formula & space group & case & method & remark & result & expt. \\
\hline
hexagonal LiBH4 & - & - & r²SCAN & - & magnetic moment 0.00 μB/atom & - \\
Y2Fe3Al & R-3m & (10-11) surface & r²SCAN & - & surface energy 1.64 J/m2 & - \\
CdSnGeAsP (120) & P1 & - & r²SCAN & may be polar & surface energy 0.71 J/m2 & - \\
Tl3SiTe3 & P-1 & - & HSE06 & - & calculated least direct gap 1.63 eV; calculated band gap with spin-orbit coupling 1.34 eV & - \\
hexagonal Ga2S3 & P6_1 & - & r²SCAN & - & electronic permittivity by r2SCAN 5.46 & Ga2S3 (γ, F-43m): electronic permittivity 5.8 (298 K, infrared reflectivity) \\
TbAu2Si2 (102) & I4/mmm & - & r²SCAN & - & work function 4.21 eV & - \\
Zn2SiS4 & I-42m & - & Boltzmann equation in r2SCAN & - & share of the lattice thermal conductivity that is tunnelling between modes at 300 K by the Boltzmann equation in r2SCAN 0.74 %; ratio of the best direction's lattice thermal conductivity to the worst's at 300 K by the Boltzmann equation in r2SCAN 1.39; lattice thermal conductivity in its worst direction at 300 K by the Boltzmann equation in r2SCAN 11.76 W/(m K); mean width of the phonons, as a share of their frequency, at 300 K by the Boltzmann equation in r2SCAN 1.56 %; mean lattice thermal conductivity in r2SCAN at 300 K 13.3 W/(m K) & - \\
MgCdTe2 & P-4m2 & - & r²SCAN & - & shear modulus 14 GPa; Young's modulus 37 GPa & - \\